{"compound": "TiSnF6", "space_group": "R-3", "method": "r²SCAN", "density [g/cm³]": 3.70, "cohesive energy [eV/atom]": 4.82}
{"compound": "CsTaAs2", "space_group": "I-42d", "system": "(114) slab", "method": "r²SCAN", "remark": "may be polar", "surface energy [J/m2]": 0.62}
{"compound": "ScTiN2", "space_group": "P4/nmm", "method": "r²SCAN+rVV10", "bulk modulus [GPa]": 250}
{"compound": "TiWO5", "space_group": "C2/m", "method": "r²SCAN", "net moment [μB/atom]": 0.00}
{"compound": "BaAu2Ge2", "space_group": "I4/mmm", "method": "r²SCAN with the coupling to phonons", "Sommerfeld coefficient γ in r2SCAN [mJ/(mol K²)]": 7.27}
{"compound": "MgBeMn2Ga3AlMo3O16", "space_group": "P3m1", "system": "(11-20) slab", "method": "r²SCAN", "surface energy [J/m2]": 1.44}
{"compound": "Pb2FeRuO6", "space_group": "I4mm", "method": "HSE", "volume [Å³/atom]": 13.0}
{"compound": "Li2CaO", "space_group": "P4/nmm", "method": "r²SCAN", "net moment [μB/atom]": 0.00}
{"compound": "Li2B", "space_group": "Immm", "method": "r²SCAN", "density [g/cm³]": 0.99, "energy above competing phases [meV/atom]": 83, "cohesive energy [eV/atom]": 3.20, "states at Fermi level [per eV per atom]": 0.26}
{"compound": "Sc4Ru2ZnAl", "space_group": "P4/mmm", "system": "(112) slab", "method": "r²SCAN", "surface energy [J/m2]": 1.58}
{"compound": "CaHf2O2N2", "space_group": "R-3m", "method": "rev-vdW-DF2", "density [g/cm³]": 8.70, "energy above competing phases [meV/atom]": 131}
{"compound": "K2MgSb", "space_group": "P4/nmm", "method": "r²SCAN", "shear modulus [GPa]": 8, "Young's modulus [GPa]": 19}
{"compound": "cubic plumbous fluoride", "method": "HSE", "computed least direct gap [eV]": 5.86, "measured": "band gap = 5.0 eV (CaF2 type, approximate)"}
{"compound": "Nb3SiO6F6", "space_group": "Im-3m", "system": "(100) slab", "method": "r²SCAN", "surface energy [J/m2]": 0.64}
{"compound": "Zr2Co6B", "space_group": "Fm-3m", "system": "(211) surface", "method": "r²SCAN", "surface energy [J/m2]": 2.61}
{"compound": "Rb2GdYS4", "space_group": "R-3m", "method": "r²SCAN", "volume [Å³/atom]": 27.7}
{"compound": "Mg4Se3S", "space_group": "R3m", "method": "Boltzmann equation in r²SCAN+rVV10", "share of the lattice thermal conductivity that is tunnelling between modes at 300 K by the Boltzmann equation in r2SCAN [%]": 1.03, "ratio of the best direction's lattice thermal conductivity to the worst's at 300 K by the Boltzmann equation in r2SCAN": 1.49, "lattice thermal conductivity in r2SCAN with dispersion forces at 300 K in the worst direction [W/(m K)]": 12.2, "mean width of the phonons, as a share of their frequency, at 300 K by the Boltzmann equation in r2SCAN [%]": 0.73, "mean lattice thermal conductivity at 300 K by the Boltzmann equation in r2SCAN [W/(m K)]": 16.15}
{"compound": "LiIr3O8", "space_group": "Cmmm", "system": "(100) slab", "method": "r²SCAN", "work function [eV]": 6.63}
{"compound": "ScZr2B2N2", "space_group": "R-3m", "method": "optB86b-vdW", "net moment [μB/atom]": 0.00}
{"compound": "Mn2NiBe", "space_group": "P4/nmm", "system": "spin-restricted", "method": "r²SCAN", "energy of formation [eV/atom]": 0.13}
{"compound": "Ba2Nb5V3O12", "space_group": "Cmmm", "method": "r²SCAN", "spin polarisation of the current, negative for the minority spin [%]": 0.00, "lowest plasma frequency of any direction [eV]": 2.31, "highest plasma frequency of any direction [eV]": 2.96, "resistivity times mean free path [10⁻¹⁶ Ω m²]": 28.8, "resistivity times mean free path, along the best axis [10⁻¹⁶ Ω m²]": 26.2, "resistivity times mean free path, along the worst axis [10⁻¹⁶ Ω m²]": 35.5}
{"compound": "InS (indium(II) sulfide)", "space_group": "Pnnm", "system": "temperature: 300", "method": "Boltzmann equation in PET-MAD, on a structure that the potential relaxed and DFT didn't", "share of the lattice thermal conductivity that is tunnelling between modes at 300 K by the Boltzmann equation in a learned potential [%]": 0.91, "share of the heat-carrying phonons' scattering that is by four-phonon collisions at 300 K by the Boltzmann equation in a learned potential [%]": 5.4, "free path beyond which half of the heat is carried at 300 K by the Boltzmann equation in a learned potential [nm]": 82.2, "lattice thermal conductivity along a at 300 K by the Boltzmann equation in a learned potential [W/(m K)]": 3.55, "lattice thermal conductivity along b at 300 K by the Boltzmann equation in a learned potential [W/(m K)]": 7.09, "lattice thermal conductivity along c at 300 K by the Boltzmann equation in a learned potential [W/(m K)]": 10.44}
{"compound": "B22P3SeS3", "space_group": "P-3m1", "method": "MPB, on r²SCAN with the gap of HSE06", "shortest wavelength at which a waveguide's dispersion is anomalous [nm]": 508}
{"compound": "Ti3CN2", "space_group": "C2/c", "method": "r²SCAN", "density [g/cm³]": 5.25, "energy above competing phases [meV/atom]": -3, "cohesive energy [eV/atom]": 6.86, "states at Fermi level [per eV per atom]": 0.32}